Simulation summary

Q: What does r2SCAN with semicore states give for an O atom (bonded to 2 In and 2 Zn at 1.99 to 2.20 Å) in amorphous InGaZnO<sub>4</sub> (non-defective cell, melt-quench realization 2) (remark: such values missed their lab check; a learned potential made the glass)?
A: The oxygen-17 quadrupolar coupling C_Q is 2.95 MHz.

Q: What does HSE06 on r2SCAN geometries give for an O atom (bonded to 4 In at 2.06 to 2.27 Å) in amorphous In2O3 (defect-free, quenched sample 3) (remark: such values missed their lab check; a learned potential made the glass)?
A: The oxygen-17 quadrupolar coupling C_Q is 2.53 MHz.

Q: What does DFT (r2SCAN) give for an O atom (bonded to 2 In and 2 Zn; 2.89 Å from the defect) at an O vacancy (charge 0; the missing O was bonded to 3 In and 1 Zn; nearest metals Zn at 1.7 Å, In at 2.1 Å, In at 2.1 Å, In at 2.6 Å and In at 3.5 Å) in amorphous In-Ga-Zn-O (In:Ga:Zn = 2:1:1) (remark: such values missed their lab check; a learned potential made the glass)?
A: The oxygen-17 quadrupolar coupling C_Q is 1.68 MHz and the quadrupolar asymmetry parameter η<sub>Q</sub> is 0.55.

Q: What does DFT (r2SCAN) give for an O atom (bonded to 1 In, 1 Ga and 1 Zn at 1.83 to 2.14 Å) in amorphous In-Ga-Zn-O (In:Ga:Zn = 1:1:4) (non-defective cell, melt-quench realization 3) (remark: such values missed their lab check; a learned potential made the glass)?
A: The oxygen-17 quadrupolar coupling C_Q is 5.18 MHz and the quadrupolar asymmetry parameter η<sub>Q</sub> is 0.40.

Task: estimate the LAK on r2SCAN geometries result for an O atom (bonded to 1 Ga and 3 Zn; 3.73 Å from the defect) at an O vacancy (charge +2; the missing O was bonded to 2 In, 1 Ga and 1 Zn; nearest metals Ga at 2.0 Å, In at 2.1 Å, In at 2.5 Å, Zn at 2.6 Å and Zn at 3.2 Å) in amorphous In-Ga-Zn-O (In:Ga:Zn = 4:2:3) (remark: such values missed their lab check; a learned potential made the glass).
Answer: oxygen-17 quadrupolar coupling C_Q 3.27 MHz

Q: What does r2SCAN with semicore states give for an O atom (bonded to 4 In at 2.11 to 2.34 Å) in amorphous In-Zn-O with In:Zn = 5:1 (non-defective cell, melt-quench realization 1) (remark: such values missed their lab check; a learned potential made the glass)?
A: The oxygen-17 quadrupolar coupling C_Q is 2.70 MHz.

Q: What does HSE06 on r2SCAN geometries give for an O atom (bonded to 3 Ga; 2.49 Å from the defect) at an O vacancy holding one H (charge +1; as H on metal; the missing O was bonded to 3 Ga; nearest metals Ga at 1.8 Å, Ga at 1.8 Å, Ga at 2.6 Å, Ga at 3.1 Å and Ga at 3.4 Å) in amorphous Ga<sub>2</sub>O<sub>3</sub> (remark: such values missed their lab check; a learned potential made the glass)?
A: The oxygen-17 quadrupolar coupling C_Q is 5.85 MHz.

Q: What does HSE06 on r2SCAN geometries give for an O atom (bonded to 2 In, 1 Ga and 1 Zn; 2.94 Å from the defect) at an O vacancy (charge +2; the missing O was bonded to 1 Ga and 2 Zn; nearest metals Zn at 2.4 Å, Ga at 2.5 Å, Zn at 2.7 Å, Zn at 3.0 Å and Zn at 3.4 Å) in amorphous In-Ga-Zn-O (In:Ga:Zn = 5:1:3) (remark: such values missed their lab check; a learned potential made the glass; includes a lasting rearrangement of the glass; the sign means little, as η is near 1)?
A: The oxygen-17 quadrupolar coupling C_Q is -2.58 MHz.